When Y₂Cu₃Si in R3̄m is calculated with DFT-LDA, the volume per atom is 15.8 Å³/atom.
We ran GW (G₀W₀@HSE06) on CsGeP in P3m1 and found that its calculated minimum direct band gap is 0.912 eV.
We ran r²SCAN+SOC on In₂NP in R3m and found that its calculated band-gap energy is 0.00 eV.
We ran HSE06 hybrid DFT on PtRh₄Ti₅ in P4/mmm (remark: doubtful: the cell is unstable against strain in DFT) and found that its C11 is 220.4 GPa, its C12 is 255.2 GPa, its C13 is 151.1 GPa, its C33 is 338.6 GPa and its C44 is 62.14 GPa.
When Rh₃Al₂In in P4/mmm is calculated with r2SCAN meta-GGA, the ρ × λ parallel to the c axis is 11.84 10⁻¹⁶ Ω m².
We ran DFT-LDA on VCu₃ in Pm3̄m (with the lattice vectors of VIr₃) and found that its net spin moment is 0.74 μB per atom.
We ran r2SCAN meta-GGA on Co4Ni in Immm (+1.2% biaxial strain in the (100) plane) and found that its calculated band-gap energy is 0.00 eV.
When Ta₅Mo in P3̄m1 is calculated with SevenNet-0 (machine-learned potential), the lowest zone-center optical phonon frequency (negative if imaginary) is 69.09 cm⁻¹.
When Ti2Ag2NiCuZn2 in P-4m2 is calculated with DFT (PBEsol), the C33 is 155.8 GPa, the C44 is 62.53 GPa, the Poisson's ratio (Hill) is 0.399, the longitudinal sound velocity vl (polycrystalline) is 4.728 km s⁻¹, the polycrystalline transverse sound velocity is 1.938 km s⁻¹ and the θD from elastic constants is 269.8 K.
We ran r2SCAN meta-GGA on Y2SiMoO8 in I-4 (on the lattice of Y2GeMoO8) (remark: without LO-TO splitting) and found that its maximum zone-center phonon frequency (no LO-TO splitting) is 882 cm⁻¹.
We ran HSE03 on Ba4Hg2BiAsSb2 in Pm (remark: doubtful) and found that its directionally averaged hole effective mass (harmonic mean) is 0.304 mₑ.
When MgHg2Te3 in Imm2 is calculated with PET-OMat-S (machine-learned potential), the volume per atom is 36.0 Å³/atom.
When Fe₆Al₃VSi₂ in Cmmm (-0.8% strain applied along the [001] axis) is calculated with HISS, the volume per atom is 10.6 Å³/atom.
When Rh₃Cd₂Sb in P3̄m1 is calculated with DFT (PBEsol), the near-Fermi-level density of states (DOS, window half-width ≈ 0.2 eV) is 0.658 states/eV per atom.
When CuInSn in P4/nmm is calculated with DFT (PBEsol), the room-temperature resistivity is 9.5 uOhm cm.
When ordered Sn₀.₂₅Si₀.₂₅Ge₀.₅ in Pmc2₁ is calculated with HSE06 hybrid DFT, the formation enthalpy is 0.07 eV atom⁻¹.
When TaSbO5 in P4/n is calculated with r2SCAN meta-GGA (remark: doubtful: two programs disagree under PBEsol), the birefringence (ne − no) is 0.018.
We ran r2SCAN meta-GGA on RuPt₃ in P4/mmm and found that its near-Fermi-level density of states (DOS, window half-width ≈ 0.2 eV) is 1.280 states/eV per atom.
When MoZnInF₆ in P312 is calculated with DFT-LDA, the net spin moment is 0.33 μB per atom.
When SrAgBr₆ in P1̄ is calculated with HSE06 hybrid DFT, the formation enthalpy is -0.98 eV atom⁻¹.
We ran DFT (PBEsol) on Mg₂Zn₂S₃Se in Pm (+1.6% strain applied along the [010] axis) and found that its lowest zone-center optical phonon frequency (negative if imaginary) is 63.56 cm⁻¹, its average ε∞ is 5.262 and its n_avg (long-wavelength limit, mean over directions) is 2.294.
When RbK₃Tl₂I₆ in C2 is calculated with DFT (PBEsol), the formation enthalpy is -1.33 eV atom⁻¹.
When In₆AlAs₆P in R3m is calculated with BLYP+D3(BJ) (remark: doubtful: it includes the strain energy of another functional's geometry), the formation enthalpy is -0.28 eV atom⁻¹.
When Mn₂Ge in P6₃/mmc (applied [0001]–[112̄0] shear of +4.5%) is calculated with DFT-LDA, the net spin moment is 1.56 μB per atom.